Relaxed structures from a DFT study of the reaction SiH2Cl2(g) → SiHCl2* + H* (dissociative adsorption; SiHCl2 goes to the Sb atom and H to the Si atom) at the two atoms of one dimer (bare Si and bare Sb) on clean Si(001)-2×1

They can include metastable forms and reference structures, such as a clean host or a free molecule. Learned potentials proposed many of the starting structures, and made any amorphous part.

A slab (Cl2H34SbSi112, net moment 1 μB), relaxed in r2SCAN+rVV10 with the first 64 atoms held:
149
Lattice="15.3748 0 0 0 15.3748 0 0 0 25" pbc="T T F"
H 1.922 0.789 6
H 5.766 0.789 6
H 9.609 0.789 6
H 13.453 0.789 6
H 1.922 3.055 6
H 5.766 3.055 6
H 9.609 3.055 6
H 13.453 3.055 6
H 1.922 4.633 6
H 5.766 4.633 6
H 9.609 4.633 6
H 13.453 4.633 6
H 1.922 6.899 6
H 5.766 6.899 6
H 9.609 6.899 6
H 13.453 6.899 6
H 1.922 8.476 6
H 5.766 8.476 6
H 9.609 8.476 6
H 13.453 8.476 6
H 1.922 10.742 6
H 5.766 10.742 6
H 9.609 10.742 6
H 13.453 10.742 6
H 1.922 12.32 6
H 5.766 12.32 6
H 9.609 12.32 6
H 13.453 12.32 6
H 1.922 14.586 6
H 5.766 14.586 6
H 9.609 14.586 6
H 13.453 14.586 6
Si 1.922 1.922 6.968
Si 5.766 1.922 6.968
Si 9.609 1.922 6.968
Si 13.453 1.922 6.968
Si 1.922 5.766 6.968
Si 5.766 5.766 6.968
Si 9.609 5.766 6.968
Si 13.453 5.766 6.968
Si 1.922 9.609 6.968
Si 5.766 9.609 6.968
Si 9.609 9.609 6.968
Si 13.453 9.609 6.968
Si 1.922 13.453 6.968
Si 5.766 13.453 6.968
Si 9.609 13.453 6.968
Si 13.453 13.453 6.968
Si 0 1.922 8.327
Si 3.844 1.922 8.327
Si 7.687 1.922 8.327
Si 11.531 1.922 8.327
Si 0 5.766 8.327
Si 3.844 5.766 8.327
Si 7.687 5.766 8.327
Si 11.531 5.766 8.327
Si 0 9.609 8.327
Si 3.844 9.609 8.327
Si 7.687 9.609 8.327
Si 11.531 9.609 8.327
Si 0 13.453 8.327
Si 3.844 13.453 8.327
Si 7.687 13.453 8.327
Si 11.531 13.453 8.327
Si 3.905 -0.001 9.682
Si 7.673 0 9.684
Si 11.598 0 9.681
Si 15.36 0.001 9.685
Si 3.863 3.843 9.684
Si 7.633 3.844 9.689
Si 11.545 3.843 9.687
Si 15.317 3.841 9.68
Si 3.901 7.688 9.684
Si 7.656 7.687 9.679
Si 11.587 7.688 9.683
Si 15.357 7.687 9.685
Si 3.861 11.532 9.684
Si 7.633 11.531 9.688
Si 11.545 11.532 9.686
Si 15.313 11.533 9.677
Si 9.645 0 10.937
Si 1.895 3.842 10.942
Si 1.947 7.688 10.947
Si 9.622 7.687 10.929
Si 1.89 11.529 10.936
Si 1.951 15.371 10.944
Si 9.586 3.849 10.963
Si 9.586 11.525 10.961
Si 5.794 0.001 11.138
Si 13.484 -0.001 11.142
Si 5.74 3.844 11.141
Si 13.429 3.836 11.132
Si 5.785 7.688 11.144
Si 13.477 7.69 11.138
Si 5.74 11.531 11.138
Si 13.428 11.54 11.131
Si 1.923 1.92 12.269
Si 9.615 1.915 12.276
Si 1.92 5.763 12.27
Si 9.577 5.788 12.269
Si 1.915 9.612 12.267
Si 9.577 9.587 12.268
Si 1.916 13.449 12.264
Si 9.618 13.459 12.273
Si 5.765 1.92 12.547
Si 13.471 5.758 12.533
Si 5.76 9.615 12.547
Si 13.476 9.621 12.535
Si 5.764 13.455 12.545
Si 13.453 1.92 12.551
Si 5.763 5.763 12.55
Si 13.459 13.453 12.554
Si 11.423 5.78 13.739
Si 11.424 9.598 13.737
Si 3.74 1.822 13.803
Si 11.432 1.786 13.816
Si 0.107 2.029 13.803
Si 7.791 2.012 13.803
Si 0.11 5.659 13.808
Si 7.794 5.69 13.792
Si 3.737 5.88 13.805
Si 3.722 9.52 13.78
Si 0.112 9.738 13.816
Si 7.792 9.681 13.788
Si 0.11 13.326 13.809
Si 7.792 13.358 13.797
Si 3.725 13.55 13.777
Si 11.433 13.589 13.814
Si 10.51 3.789 14.518
Si 2.853 3.851 14.541
Si 0.985 7.7 14.529
Si 10.51 11.588 14.52
Si 0.974 15.365 14.525
Si 8.688 15.372 14.547
Si 2.912 11.538 14.659
Si 8.308 7.688 14.9
Si 8.3 3.847 15.22
Si 3.208 7.706 15.242
Si 8.297 11.523 15.215
Si 3.201 15.366 15.231
Si 10.912 -0.001 15.293
Si 0.629 3.842 15.264
Si 0.616 11.536 15.315
Sb 10.9 7.691 15.45
H 5.827 13.631 16.282
Cl 4.13 11.414 17.038
Si 5.214 13.141 17.527
H 4.274 14.06 18.181
Cl 6.651 12.582 18.847

A slab (Cl2H34SbSi112, net moment 1 μB), relaxed in r2SCAN+rVV10 with the first 64 atoms held:
149
Lattice="15.3748 0 0 0 15.3748 0 0 0 25" pbc="T T F"
H 1.922 0.789 6
H 5.766 0.789 6
H 9.609 0.789 6
H 13.453 0.789 6
H 1.922 3.055 6
H 5.766 3.055 6
H 9.609 3.055 6
H 13.453 3.055 6
H 1.922 4.633 6
H 5.766 4.633 6
H 9.609 4.633 6
H 13.453 4.633 6
H 1.922 6.899 6
H 5.766 6.899 6
H 9.609 6.899 6
H 13.453 6.899 6
H 1.922 8.476 6
H 5.766 8.476 6
H 9.609 8.476 6
H 13.453 8.476 6
H 1.922 10.742 6
H 5.766 10.742 6
H 9.609 10.742 6
H 13.453 10.742 6
H 1.922 12.32 6
H 5.766 12.32 6
H 9.609 12.32 6
H 13.453 12.32 6
H 1.922 14.586 6
H 5.766 14.586 6
H 9.609 14.586 6
H 13.453 14.586 6
Si 1.922 1.922 6.968
Si 5.766 1.922 6.968
Si 9.609 1.922 6.968
Si 13.453 1.922 6.968
Si 1.922 5.766 6.968
Si 5.766 5.766 6.968
Si 9.609 5.766 6.968
Si 13.453 5.766 6.968
Si 1.922 9.609 6.968
Si 5.766 9.609 6.968
Si 9.609 9.609 6.968
Si 13.453 9.609 6.968
Si 1.922 13.453 6.968
Si 5.766 13.453 6.968
Si 9.609 13.453 6.968
Si 13.453 13.453 6.968
Si 0 1.922 8.327
Si 3.844 1.922 8.327
Si 7.687 1.922 8.327
Si 11.531 1.922 8.327
Si 0 5.766 8.327
Si 3.844 5.766 8.327
Si 7.687 5.766 8.327
Si 11.531 5.766 8.327
Si 0 9.609 8.327
Si 3.844 9.609 8.327
Si 7.687 9.609 8.327
Si 11.531 9.609 8.327
Si 0 13.453 8.327
Si 3.844 13.453 8.327
Si 7.687 13.453 8.327
Si 11.531 13.453 8.327
Si 3.911 0 9.683
Si 7.678 0.003 9.691
Si 11.586 -0.001 9.692
Si 15.356 -0.001 9.691
Si 3.863 3.843 9.683
Si 7.626 3.843 9.682
Si 11.546 3.844 9.682
Si 15.322 3.839 9.673
Si 3.903 7.686 9.68
Si 7.652 7.688 9.674
Si 11.58 7.688 9.68
Si 15.358 7.688 9.683
Si 3.869 11.533 9.685
Si 7.636 11.531 9.691
Si 11.543 11.532 9.69
Si 15.32 11.534 9.677
Si 1.895 3.842 10.941
Si 9.581 3.843 10.945
Si 1.95 7.688 10.942
Si 9.614 7.709 10.925
Si 1.898 11.536 10.937
Si 1.956 15.373 10.942
Si 9.586 11.544 10.97
Si 9.638 15.371 10.969
Si 5.738 3.835 11.14
Si 13.435 3.819 11.12
Si 5.785 7.689 11.141
Si 13.471 7.691 11.129
Si 5.744 11.537 11.144
Si 13.435 11.549 11.127
Si 5.797 15.369 11.144
Si 13.477 15.364 11.15
Si 9.549 5.789 12.224
Si 1.923 1.921 12.268
Si 9.604 1.933 12.289
Si 1.92 5.764 12.267
Si 1.93 9.615 12.261
Si 9.572 9.604 12.265
Si 1.924 13.452 12.273
Si 9.622 13.46 12.313
Si 13.506 5.748 12.503
Si 5.76 5.757 12.541
Si 5.779 9.613 12.547
Si 13.492 9.622 12.521
Si 5.77 1.916 12.553
Si 13.456 1.915 12.554
Si 13.439 13.446 12.573
Si 5.783 13.455 12.561
Si 11.431 5.646 13.635
Si 11.433 9.781 13.685
Si 3.74 1.811 13.804
Si 11.439 1.764 13.826
Si 0.11 2.021 13.804
Si 7.792 2.005 13.818
Si 0.116 5.644 13.818
Si 7.796 5.666 13.784
Si 3.736 5.868 13.8
Si 3.746 9.507 13.793
Si 0.124 9.724 13.798
Si 7.806 9.722 13.804
Si 0.105 13.336 13.806
Si 7.797 13.319 13.839
Si 11.411 13.51 13.828
Si 3.747 13.559 13.801
Si 10.472 3.729 14.545
Si 2.852 3.838 14.537
Si 0.987 7.686 14.536
Si 2.862 11.533 14.538
Si 8.678 15.347 14.549
Si 0.991 15.363 14.538
Si 8.139 7.686 14.949
Si 10.634 11.586 14.907
Sb 10.788 7.681 15.067
Si 0.629 3.828 15.276
Si 8.261 3.846 15.262
Si 3.215 7.69 15.251
Si 0.636 11.528 15.271
Si 8.269 11.509 15.323
Si 10.903 15.341 15.252
Si 3.214 15.371 15.258
H 7.725 7.669 16.382
Cl 13.721 8.679 17.118
Si 12.096 7.449 17.268
Cl 12.698 5.503 17.403
H 11.331 7.81 18.475

A slab (Cl2H34SbSi112, net moment 1 μB), relaxed in r2SCAN+rVV10 with the first 64 atoms held:
149
Lattice="15.3748 0 0 0 15.3748 0 0 0 25" pbc="T T F"
H 1.922 0.789 6
H 5.766 0.789 6
H 9.609 0.789 6
H 13.453 0.789 6
H 1.922 3.055 6
H 5.766 3.055 6
H 9.609 3.055 6
H 13.453 3.055 6
H 1.922 4.633 6
H 5.766 4.633 6
H 9.609 4.633 6
H 13.453 4.633 6
H 1.922 6.899 6
H 5.766 6.899 6
H 9.609 6.899 6
H 13.453 6.899 6
H 1.922 8.476 6
H 5.766 8.476 6
H 9.609 8.476 6
H 13.453 8.476 6
H 1.922 10.742 6
H 5.766 10.742 6
H 9.609 10.742 6
H 13.453 10.742 6
H 1.922 12.32 6
H 5.766 12.32 6
H 9.609 12.32 6
H 13.453 12.32 6
H 1.922 14.586 6
H 5.766 14.586 6
H 9.609 14.586 6
H 13.453 14.586 6
Si 1.922 1.922 6.968
Si 5.766 1.922 6.968
Si 9.609 1.922 6.968
Si 13.453 1.922 6.968
Si 1.922 5.766 6.968
Si 5.766 5.766 6.968
Si 9.609 5.766 6.968
Si 13.453 5.766 6.968
Si 1.922 9.609 6.968
Si 5.766 9.609 6.968
Si 9.609 9.609 6.968
Si 13.453 9.609 6.968
Si 1.922 13.453 6.968
Si 5.766 13.453 6.968
Si 9.609 13.453 6.968
Si 13.453 13.453 6.968
Si 0 1.922 8.327
Si 3.844 1.922 8.327
Si 7.687 1.922 8.327
Si 11.531 1.922 8.327
Si 0 5.766 8.327
Si 3.844 5.766 8.327
Si 7.687 5.766 8.327
Si 11.531 5.766 8.327
Si 0 9.609 8.327
Si 3.844 9.609 8.327
Si 7.687 9.609 8.327
Si 11.531 9.609 8.327
Si 0 13.453 8.327
Si 3.844 13.453 8.327
Si 7.687 13.453 8.327
Si 11.531 13.453 8.327
Si 3.908 0 9.683
Si 7.676 0 9.69
Si 11.585 0 9.692
Si 15.358 0 9.69
Si 3.864 3.843 9.684
Si 7.631 3.843 9.686
Si 11.545 3.844 9.686
Si 15.325 3.84 9.676
Si 3.899 7.687 9.681
Si 7.648 7.687 9.671
Si 11.582 7.687 9.678
Si 15.361 7.687 9.682
Si 3.866 11.532 9.684
Si 7.635 11.532 9.689
Si 11.545 11.531 9.687
Si 15.325 11.534 9.676
Si 1.954 0 10.945
Si 1.898 3.842 10.945
Si 1.948 7.687 10.948
Si 9.614 7.691 10.917
Si 1.9 11.534 10.942
Si 9.636 0.001 10.969
Si 9.585 3.84 10.958
Si 9.588 11.537 10.965
Si 5.795 -0.001 11.142
Si 5.74 3.836 11.14
Si 13.436 3.822 11.122
Si 5.783 7.687 11.14
Si 13.475 7.687 11.128
Si 5.742 11.538 11.141
Si 13.436 11.551 11.124
Si 13.478 15.372 11.147
Si 9.561 5.786 12.236
Si 9.567 9.59 12.245
Si 1.922 1.922 12.272
Si 9.605 1.926 12.299
Si 1.922 5.763 12.27
Si 1.927 9.613 12.266
Si 1.923 13.453 12.272
Si 9.61 13.455 12.304
Si 13.511 5.75 12.509
Si 5.762 5.759 12.541
Si 5.765 9.614 12.541
Si 13.51 9.623 12.511
Si 5.768 1.916 12.553
Si 13.456 1.92 12.557
Si 5.769 13.457 12.555
Si 13.454 13.452 12.56
Si 11.439 5.645 13.649
Si 11.443 9.733 13.658
Si 3.741 1.812 13.802
Si 11.434 1.786 13.821
Si 0.11 2.024 13.805
Si 7.786 2.018 13.819
Si 0.122 5.648 13.819
Si 7.798 5.668 13.783
Si 3.739 5.866 13.798
Si 3.741 9.509 13.796
Si 0.127 9.725 13.812
Si 7.8 9.704 13.786
Si 0.11 13.344 13.805
Si 7.787 13.355 13.821
Si 3.741 13.561 13.802
Si 11.43 13.577 13.82
Si 2.859 3.837 14.533
Si 0.986 7.686 14.543
Si 2.861 11.536 14.536
Si 0.99 15.372 14.537
Si 10.485 3.748 14.573
Si 10.508 11.616 14.62
Si 8.662 15.373 14.563
Si 8.129 7.685 14.952
Sb 10.779 7.683 15.084
Si 3.216 7.688 15.249
Si 3.214 -0.001 15.26
Si 0.636 3.83 15.274
Si 8.261 3.856 15.268
Si 0.637 11.537 15.272
Si 8.264 11.517 15.272
Si 10.891 15.371 15.27
H 7.703 7.681 16.382
Cl 13.238 5.896 17.211
Si 12.172 7.636 17.247
Cl 13.446 9.228 17.155
H 11.387 7.71 18.492

A slab (Cl2H34SbSi112, net moment 1 μB), relaxed in r2SCAN+rVV10 with the first 64 atoms held:
149
Lattice="15.3748 0 0 0 15.3748 0 0 0 25" pbc="T T F"
H 1.922 0.789 6
H 5.766 0.789 6
H 9.609 0.789 6
H 13.453 0.789 6
H 1.922 3.055 6
H 5.766 3.055 6
H 9.609 3.055 6
H 13.453 3.055 6
H 1.922 4.633 6
H 5.766 4.633 6
H 9.609 4.633 6
H 13.453 4.633 6
H 1.922 6.899 6
H 5.766 6.899 6
H 9.609 6.899 6
H 13.453 6.899 6
H 1.922 8.476 6
H 5.766 8.476 6
H 9.609 8.476 6
H 13.453 8.476 6
H 1.922 10.742 6
H 5.766 10.742 6
H 9.609 10.742 6
H 13.453 10.742 6
H 1.922 12.32 6
H 5.766 12.32 6
H 9.609 12.32 6
H 13.453 12.32 6
H 1.922 14.586 6
H 5.766 14.586 6
H 9.609 14.586 6
H 13.453 14.586 6
Si 1.922 1.922 6.968
Si 5.766 1.922 6.968
Si 9.609 1.922 6.968
Si 13.453 1.922 6.968
Si 1.922 5.766 6.968
Si 5.766 5.766 6.968
Si 9.609 5.766 6.968
Si 13.453 5.766 6.968
Si 1.922 9.609 6.968
Si 5.766 9.609 6.968
Si 9.609 9.609 6.968
Si 13.453 9.609 6.968
Si 1.922 13.453 6.968
Si 5.766 13.453 6.968
Si 9.609 13.453 6.968
Si 13.453 13.453 6.968
Si 0 1.922 8.327
Si 3.844 1.922 8.327
Si 7.687 1.922 8.327
Si 11.531 1.922 8.327
Si 0 5.766 8.327
Si 3.844 5.766 8.327
Si 7.687 5.766 8.327
Si 11.531 5.766 8.327
Si 0 9.609 8.327
Si 3.844 9.609 8.327
Si 7.687 9.609 8.327
Si 11.531 9.609 8.327
Si 0 13.453 8.327
Si 3.844 13.453 8.327
Si 7.687 13.453 8.327
Si 11.531 13.453 8.327
Si 3.905 -0.001 9.683
Si 7.673 0 9.685
Si 11.599 0 9.681
Si 15.361 0.001 9.686
Si 3.863 3.843 9.684
Si 7.633 3.844 9.689
Si 11.546 3.843 9.687
Si 15.317 3.842 9.68
Si 3.901 7.688 9.683
Si 7.657 7.687 9.677
Si 11.587 7.687 9.682
Si 15.356 7.687 9.685
Si 3.861 11.532 9.683
Si 7.633 11.531 9.688
Si 11.546 11.532 9.686
Si 15.313 11.533 9.677
Si 1.953 -0.001 10.946
Si 9.645 0 10.937
Si 1.895 3.844 10.941
Si 1.946 7.691 10.944
Si 9.622 7.686 10.928
Si 1.89 11.535 10.936
Si 9.586 3.849 10.963
Si 9.586 11.526 10.961
Si 5.793 -0.001 11.139
Si 5.74 3.841 11.14
Si 13.429 3.833 11.133
Si 5.786 7.687 11.141
Si 13.475 7.689 11.138
Si 5.74 11.533 11.137
Si 13.427 11.541 11.132
Si 13.485 15.373 11.144
Si 1.923 1.924 12.271
Si 9.616 1.915 12.276
Si 1.92 5.767 12.267
Si 9.577 5.789 12.269
Si 1.913 9.615 12.263
Si 9.581 9.586 12.264
Si 1.92 13.451 12.268
Si 9.616 13.459 12.274
Si 5.763 1.918 12.549
Si 5.765 5.761 12.546
Si 13.468 5.757 12.532
Si 5.763 9.614 12.543
Si 13.473 9.62 12.533
Si 5.759 13.454 12.547
Si 13.456 1.918 12.554
Si 13.462 13.454 12.557
Si 11.421 5.781 13.741
Si 11.423 9.596 13.739
Si 3.739 1.807 13.809
Si 11.432 1.785 13.817
Si 0.111 2.022 13.806
Si 7.79 2.014 13.802
Si 0.108 5.653 13.804
Si 7.794 5.692 13.791
Si 3.738 5.865 13.797
Si 3.723 9.514 13.771
Si 0.109 9.739 13.811
Si 7.795 9.685 13.782
Si 0.115 13.328 13.813
Si 7.787 13.364 13.797
Si 3.724 13.542 13.786
Si 11.434 13.59 13.815
Si 8.686 0 14.548
Si 2.854 3.837 14.539
Si 10.508 3.788 14.518
Si 0.969 7.697 14.523
Si 10.511 11.588 14.519
Si 0.995 15.361 14.532
Si 2.915 11.524 14.668
Si 8.301 7.69 14.902
Si 8.299 3.849 15.22
Si 3.196 7.697 15.222
Si 8.297 11.529 15.208
Si 3.216 15.357 15.249
Si 10.911 -0.001 15.295
Si 0.63 3.839 15.264
Si 0.615 11.531 15.315
Sb 10.892 7.69 15.454
H 5.824 9.464 16.215
Cl 4.079 11.613 17.052
Si 5.228 9.907 17.484
H 4.33 8.952 18.144
Cl 6.674 10.487 18.786

A slab (Cl2H34SbSi112, net moment 1 μB), relaxed in r2SCAN+rVV10 with the first 64 atoms held:
149
Lattice="15.3748 0 0 0 15.3748 0 0 0 25" pbc="T T F"
H 1.922 0.789 6
H 5.766 0.789 6
H 9.609 0.789 6
H 13.453 0.789 6
H 1.922 3.055 6
H 5.766 3.055 6
H 9.609 3.055 6
H 13.453 3.055 6
H 1.922 4.633 6
H 5.766 4.633 6
H 9.609 4.633 6
H 13.453 4.633 6
H 1.922 6.899 6
H 5.766 6.899 6
H 9.609 6.899 6
H 13.453 6.899 6
H 1.922 8.476 6
H 5.766 8.476 6
H 9.609 8.476 6
H 13.453 8.476 6
H 1.922 10.742 6
H 5.766 10.742 6
H 9.609 10.742 6
H 13.453 10.742 6
H 1.922 12.32 6
H 5.766 12.32 6
H 9.609 12.32 6
H 13.453 12.32 6
H 1.922 14.586 6
H 5.766 14.586 6
H 9.609 14.586 6
H 13.453 14.586 6
Si 1.922 1.922 6.968
Si 5.766 1.922 6.968
Si 9.609 1.922 6.968
Si 13.453 1.922 6.968
Si 1.922 5.766 6.968
Si 5.766 5.766 6.968
Si 9.609 5.766 6.968
Si 13.453 5.766 6.968
Si 1.922 9.609 6.968
Si 5.766 9.609 6.968
Si 9.609 9.609 6.968
Si 13.453 9.609 6.968
Si 1.922 13.453 6.968
Si 5.766 13.453 6.968
Si 9.609 13.453 6.968
Si 13.453 13.453 6.968
Si 0 1.922 8.327
Si 3.844 1.922 8.327
Si 7.687 1.922 8.327
Si 11.531 1.922 8.327
Si 0 5.766 8.327
Si 3.844 5.766 8.327
Si 7.687 5.766 8.327
Si 11.531 5.766 8.327
Si 0 9.609 8.327
Si 3.844 9.609 8.327
Si 7.687 9.609 8.327
Si 11.531 9.609 8.327
Si 0 13.453 8.327
Si 3.844 13.453 8.327
Si 7.687 13.453 8.327
Si 11.531 13.453 8.327
Si 3.905 0 9.682
Si 7.672 0 9.686
Si 11.599 0 9.681
Si 15.361 0.001 9.685
Si 3.863 3.843 9.684
Si 7.632 3.844 9.69
Si 11.545 3.843 9.687
Si 15.317 3.841 9.679
Si 3.901 7.688 9.684
Si 7.656 7.687 9.679
Si 11.588 7.687 9.682
Si 15.359 7.688 9.685
Si 3.861 11.532 9.684
Si 7.631 11.53 9.688
Si 11.546 11.532 9.685
Si 15.315 11.533 9.677
Si 1.951 0.001 10.944
Si 9.645 -0.001 10.938
Si 1.895 3.843 10.939
Si 1.948 7.692 10.948
Si 9.623 7.686 10.928
Si 1.891 11.533 10.937
Si 9.585 3.849 10.963
Si 9.586 11.526 10.958
Si 5.792 0 11.139
Si 13.485 -0.001 11.143
Si 5.739 3.842 11.142
Si 13.429 3.833 11.131
Si 5.785 7.687 11.144
Si 13.478 7.689 11.137
Si 5.739 11.532 11.139
Si 13.429 11.542 11.13
Si 1.923 1.924 12.27
Si 9.616 1.914 12.276
Si 1.917 5.763 12.265
Si 9.576 5.788 12.27
Si 1.916 9.617 12.271
Si 9.582 9.587 12.262
Si 1.917 13.453 12.264
Si 9.616 13.456 12.275
Si 5.762 5.761 12.55
Si 13.471 5.756 12.531
Si 5.76 9.613 12.547
Si 13.478 9.622 12.532
Si 5.756 13.454 12.547
Si 5.76 1.918 12.55
Si 13.457 1.919 12.553
Si 13.463 13.454 12.554
Si 11.423 5.779 13.738
Si 11.426 9.6 13.735
Si 3.736 1.806 13.81
Si 11.434 1.787 13.816
Si 0.111 2.026 13.807
Si 7.789 2.016 13.801
Si 0.108 5.651 13.804
Si 7.793 5.695 13.793
Si 3.733 5.864 13.797
Si 3.725 9.51 13.787
Si 0.111 9.739 13.816
Si 7.797 9.685 13.779
Si 0.115 13.33 13.812
Si 7.785 13.368 13.795
Si 3.719 13.544 13.782
Si 11.436 13.589 13.815
Si 8.688 0.003 14.546
Si 2.851 3.836 14.541
Si 10.509 3.789 14.519
Si 0.972 7.695 14.523
Si 10.516 11.589 14.522
Si 0.99 15.364 14.531
Si 2.908 11.526 14.66
Si 8.311 7.693 14.901
Si 8.298 3.85 15.219
Si 3.192 7.688 15.23
Si 8.295 11.53 15.206
Si 3.211 15.355 15.25
Si 10.913 0 15.292
Si 0.627 3.839 15.269
Si 0.613 11.535 15.316
Sb 10.903 7.692 15.448
H 5.784 9.513 16.211
Cl 4.131 11.725 17.054
Si 5.48 10.18 17.487
H 6.616 10.832 18.15
Cl 4.594 8.892 18.78

A slab (Cl2H34SbSi112, net moment 1 μB), relaxed in r2SCAN+rVV10 with the first 64 atoms held:
149
Lattice="15.3748 0 0 0 15.3748 0 0 0 25" pbc="T T F"
H 1.922 0.789 6
H 5.766 0.789 6
H 9.609 0.789 6
H 13.453 0.789 6
H 1.922 3.055 6
H 5.766 3.055 6
H 9.609 3.055 6
H 13.453 3.055 6
H 1.922 4.633 6
H 5.766 4.633 6
H 9.609 4.633 6
H 13.453 4.633 6
H 1.922 6.899 6
H 5.766 6.899 6
H 9.609 6.899 6
H 13.453 6.899 6
H 1.922 8.476 6
H 5.766 8.476 6
H 9.609 8.476 6
H 13.453 8.476 6
H 1.922 10.742 6
H 5.766 10.742 6
H 9.609 10.742 6
H 13.453 10.742 6
H 1.922 12.32 6
H 5.766 12.32 6
H 9.609 12.32 6
H 13.453 12.32 6
H 1.922 14.586 6
H 5.766 14.586 6
H 9.609 14.586 6
H 13.453 14.586 6
Si 1.922 1.922 6.968
Si 5.766 1.922 6.968
Si 9.609 1.922 6.968
Si 13.453 1.922 6.968
Si 1.922 5.766 6.968
Si 5.766 5.766 6.968
Si 9.609 5.766 6.968
Si 13.453 5.766 6.968
Si 1.922 9.609 6.968
Si 5.766 9.609 6.968
Si 9.609 9.609 6.968
Si 13.453 9.609 6.968
Si 1.922 13.453 6.968
Si 5.766 13.453 6.968
Si 9.609 13.453 6.968
Si 13.453 13.453 6.968
Si 0 1.922 8.327
Si 3.844 1.922 8.327
Si 7.687 1.922 8.327
Si 11.531 1.922 8.327
Si 0 5.766 8.327
Si 3.844 5.766 8.327
Si 7.687 5.766 8.327
Si 11.531 5.766 8.327
Si 0 9.609 8.327
Si 3.844 9.609 8.327
Si 7.687 9.609 8.327
Si 11.531 9.609 8.327
Si 0 13.453 8.327
Si 3.844 13.453 8.327
Si 7.687 13.453 8.327
Si 11.531 13.453 8.327
Si 3.908 0 9.682
Si 7.673 0 9.686
Si 11.597 0 9.681
Si 15.361 0 9.686
Si 3.863 3.842 9.684
Si 7.633 3.844 9.69
Si 11.546 3.841 9.684
Si 15.316 3.841 9.677
Si 3.903 7.688 9.683
Si 7.656 7.687 9.678
Si 11.585 7.688 9.682
Si 15.357 7.688 9.685
Si 3.863 11.532 9.685
Si 7.632 11.531 9.691
Si 11.543 11.532 9.686
Si 15.315 11.534 9.678
Si 1.955 0.001 10.943
Si 9.644 0 10.939
Si 1.893 3.842 10.938
Si 1.95 7.688 10.944
Si 9.621 7.69 10.929
Si 1.893 11.532 10.939
Si 9.589 3.845 10.959
Si 9.586 11.526 10.965
Si 5.794 0 11.142
Si 13.484 0.001 11.141
Si 5.739 3.842 11.144
Si 13.428 3.833 11.127
Si 5.785 7.689 11.144
Si 13.475 7.688 11.135
Si 5.739 11.533 11.145
Si 13.427 11.543 11.127
Si 1.922 1.924 12.27
Si 9.615 1.916 12.277
Si 1.917 5.762 12.265
Si 9.583 5.785 12.259
Si 1.919 9.612 12.271
Si 9.575 9.587 12.271
Si 1.92 13.452 12.267
Si 9.615 13.46 12.277
Si 5.761 5.764 12.549
Si 13.468 5.753 12.526
Si 13.466 9.623 12.526
Si 5.762 1.918 12.553
Si 13.453 1.921 12.551
Si 5.762 9.612 12.553
Si 5.763 13.456 12.555
Si 13.453 13.456 12.551
Si 11.424 5.776 13.733
Si 11.424 9.599 13.736
Si 3.734 1.816 13.811
Si 11.433 1.786 13.816
Si 0.105 2.033 13.804
Si 7.791 2.01 13.806
Si 0.102 5.646 13.798
Si 7.802 5.685 13.774
Si 3.73 5.87 13.801
Si 3.734 9.505 13.808
Si 0.1 9.73 13.8
Si 7.793 9.686 13.795
Si 0.106 13.345 13.802
Si 7.793 13.361 13.809
Si 3.732 13.561 13.806
Si 11.432 13.591 13.814
Si 0.982 0.001 14.538
Si 2.849 3.845 14.547
Si 10.511 3.788 14.518
Si 0.96 7.688 14.518
Si 2.848 11.532 14.544
Si 10.511 11.589 14.517
Si 8.699 -0.001 14.551
Si 8.337 7.682 14.866
Si 8.297 3.852 15.217
Si 3.173 7.686 15.241
Si 8.305 11.524 15.225
Si 3.204 0 15.263
Si 10.924 0 15.297
Si 0.622 3.843 15.272
Si 0.621 11.535 15.271
Sb 10.908 7.687 15.448
H 5.843 6.294 16.045
Si 6.15 6.713 17.426
Cl 6.038 8.755 17.562
H 7.49 6.29 17.869
Cl 4.752 5.863 18.65
